Simulation summary

rhombohedral PbK9 [R-3] was studied in DFT-r2SCAN, where its ρ_calc equals 1.35 g/cm3, its decomposition energy ΔEd (compound minus competing phases) equals 35 meV atom⁻¹, its cohesive energy of the solid equals 1.09 eV/atom and its total DOS at the Fermi energy equals 0.43 per eV per atom. Within DFT-r2SCAN, rhombohedral MnNiS2 [R-3m] is found to have a ρ_calc of 4.77 g/cm3 and a cohesive energy of the solid of 4.21 eV/atom.